1L CuInP<sub>2</sub>Se<sub>6</sub> (CuInP<sub>2</sub>S<sub>6</sub> prototype) (at -4% biaxial strain, relaxed from a polar start, dipole pointing down) was studied in r2SCAN+rVV10 (remark: this method missed its lab check; it has no polar well), where its height of the mobile cation above the layer's middle equals -0.025 Å.

1L AgInP<sub>2</sub>Se<sub>6</sub> (CuInP<sub>2</sub>S<sub>6</sub> prototype) (P↓, relaxed from a polar initial configuration) was studied in r2SCAN (remark: the same calculation in r2SCAN+rVV10 missed its lab check; it has no polar well), where its height of the mobile cation above the layer's middle equals 0.000 Å.